Calculated properties

Within r2SCAN, the (010) surface of Ga₂LaSr (P2₁/m) (8.7 Å thin film) is found to have an average nearest-neighbor distance ⟨dNN⟩ of 2.879 angstrom, a film thickness (nucleus to nucleus) of 6.748 angstrom and a minimum atomic pair distance r_min of 2.563 angstrom.
A (0001) film of EuHg3 (about 8 Å thick) was studied in PBEsol (remark: not the ground state), where its degree of spin polarisation around EF equals 32.51 % and its maximum local spin moment equals 6.933 μ_B.